Simulation summary

## Fe2Co3 in I4/mmm, (001) surface, 21.3 Å film
DFT (PBE) results
average DOS within approximately ±0.2 eV of the Fermi level: 0.676 states/eV per atom
spin polarization near EF: -57.01 %
highest spin magnetic moment among all atomic sites: 2.709 μ_B

## hexagonal perovskite rubidium nickel trichloride
DFT (r2SCAN) results
highest spin magnetic moment among all atomic sites: 1.573 μ_B
experiment: ordered moment = 1.5 μB (hexagonal, for Ni, 4.2 K)

## ordered PdGe0.5Si0.5 in P21/m
DFT (LDA) results
average DOS within approximately ±0.2 eV of the Fermi level: 0.284 states/eV per atom

## PdSi2Ti in Pmn21, (100) surface, 5.9 Å film
DFT (PBE) results
remark: doubtful: it includes the strain energy of another functional's geometry
E_surf: 1.19 J m-2